First-principles data

[LDA] ScNaK2F6, thin (100)-oriented layer, approx. thickness 12 Å, H instead of the outermost F: ionization potential (IP) = 5.15 eV
[r2SCAN+D3(BJ)-ATM] (1 0 0) AcHO2 surface (space group No. 11), slab thickness = 17.3 Å: ionization potential (IP) = 4.62 eV